According to HSE06 hybrid DFT, interstitial Ag in Ge4Se3S (space group P-1) (an ordered alloy) has a dNN(Ag–Ge) at q = +1 of 2.47 angstrom and a dNN(Ag–S) at q = -1 of 2.48 angstrom.